DFT results

[HSE] MoWFe2Pt4 (space group P4/mmm), 1 + 1 superlattice: density of states within about 0.4 eV of the Fermi energy = 0.356 states/eV per atom, spin polarization near the Fermi level = -14.19 %, largest atomic spin magnetic moment = 3.451 μ_B
[GGA-PBEsol] Al1 K2 Rh1 S3 Se1 (space group Cm, No. 8), 1 + 1 superlattice (remark: doubtful): reciprocal of the direction-averaged inverse hole effective mass = 1.076 m₀